Calculations on KSrCO3F (space group P-6m2) (+4.5% uniaxial strain along [0001], other dimensions held) with LDA yield a strain energy of 11.37 meV atom⁻¹ and a uniaxial stress σ (positive in tension) of 4.989 GPa.

With LDA, we obtain for PbCdS2 (space group P-6m2, no. 187) (remark: doubtful: it includes the strain energy of another functional's geometry) a formation energy of -0.3 eV per atom.

With r²SCAN, we obtain for Ag6CoO4 (space group P63mc, no. 186) a net magnetic moment μ of 0.3 Bohr magnetons per atom.

Calculations on La2Ti2O7 pyrochlore (biaxially strained by +2% in the (001) plane) with PBEsol (remark: without LO-TO splitting) yield a maximum zone-center phonon frequency (no LO-TO splitting) of 704 1/cm.

Calculations on Pb2SnO3 (space group P21/m, no. 11) (-3.6% [100] uniaxial strain, lateral dimensions fixed) with HSE06@PBE yield a computed lowest direct bandgap of 2.692 eV.

Calculations on γ-WO3 (+2% biaxial strain in (001), no Poisson relaxation) with PBEsol (remark: doubtful) yield a conduction-band effective mass of 0.37 m_0. As measured, unstrained WO3 (P21/c) has an electron mass of 0.9 m_e (298 K, approximate value).

Calculations on Y4HfZrSi2O14 (space group Cm) with SCAN yield a computed band gap of 5.3 eV.

Calculations on In3Te2S (space group I4/mmm, no. 139) (under 6 GPa) with PBEsol yield an atomic volume of 25 Å³/atom.

With PBEsol, we obtain for w-BN (space group P63mc, no. 186) (biaxially strained by +0.75% in the (0001) plane) a strain energy of 2.151 meV atom⁻¹ and an average in-plane stress (tensile positive) of 7.829 GPa.

With r²SCAN, we obtain for L12 Fe3Ga (space group Pm-3m) (spins ferromagnetic) a formation energy of -0.1 eV per atom.

Calculations on ordered Ge0.4Si0.6 (space group C2/m, no. 12) (biaxially strained by +2.4% in the (001) plane) with RPBE yield a computed band gap of 0.2 eV.

With r2SCAN+rVV10, we obtain for Ir2Al9 (space group P21/c, no. 14) (remark: doubtful: it includes the strain energy of another functional's geometry) a formation energy of -0.5 eV per atom.

With PBEsol, we obtain for LaYAl2O6 (space group I-42m, no. 121) (under 8 GPa) an a-axis lattice constant of 5.197 angstrom, a c lattice constant of 7.484 angstrom, a density of 6.206 g/cm3, an average nearest-neighbour interatomic distance of 1.975 angstrom, a minimum first-shell coordination distance d_min of Y of 2.302 angstrom and a distance from yttrium to the furthest atom in its first coordination sphere of 2.302 angstrom.

Calculations on B2 PtMn (space group Pm-3m, no. 221) with WC (remark: not the ground state) yield a maximum local spin moment of 3.831 μ_B. As measured, PtMn (ordered) has an ordered moment of 4.3 μB (for Mn, neutron diffraction).

With PBE, we obtain for MnFe2Ni9 (space group Cmmm, no. 65) (biaxially strained by +3% in the (100) plane) a net magnetic moment μ of 1.2 Bohr magnetons per atom.

With MACE-MPA-0 (machine-learned potential), we obtain for Mg4Ga2O7 (space group P63/mmc, no. 194) (under 16 GPa) an atomic volume of 11 Å³/atom.